- thallium copper vanadium selenide Tl2CuVSe4 (C2/c, no. 15): r2SCAN+rVV10 net magnetic moment 0.00 μB/atom
- calcium yttrium antimonide Ca4YSb3 (P-31m, no. 162): DFT (r2SCAN) net magnetic moment 0.00 μB/atom